First-principles data

GeSbTe₃ in P2₁/m, +1.5% [010]/[100] shear strain by r2SCAN+rVV10 (remark: doubtful) -> density of states within about 0.2 eV of the Fermi level 0.529 states/eV per atom
Cu₃Al₅ in Pmmm by HSE06 -> density of states within about 0.2 eV of the Fermi level 0.298 states/eV per atom
ordered Hg₀.₆Mg₀.₄Te in R-3m by r2SCAN (remark: doubtful: the k-mesh, or the interpolation on it, may be too coarse) -> density of states within about 0.2 eV of the Fermi level 0.408 states/eV per atom
HfZrVTe₆ in R3 by rVV10+SOC -> density of states within about 0.2 eV of the Fermi level 0.529 states/eV per atom, largest spin moment on one atom 1.685 μB, largest orbital moment on one atom, in size 0.011 μB
CuPtO₃ in Cmmm by LDA -> density of states within about 0.2 eV of the Fermi level 0.501 states/eV per atom
FeCo₄Pt in P6/mmm, +1.5% [0001]/[11-20] shear strain by HSE06 -> density of states within about 0.2 eV of the Fermi level 0.317 states/eV per atom, spin polarisation near the Fermi level -33.14 %, largest spin moment on one atom 3.335 μB
CoNi₄ in I4/mmm, lattice parameters set to RhNi₄ values by HSE12s -> density of states within about 0.2 eV of the Fermi level 0.366 states/eV per atom, spin polarisation near the Fermi level -47.65 %, largest spin moment on one atom 2.308 μB
RhCo3O in Pm-3m by r2SCAN -> density of states within about 0.2 eV of the Fermi level 1.024 states/eV per atom, spin polarisation near the Fermi level -80.76 %, largest spin moment on one atom 1.865 μB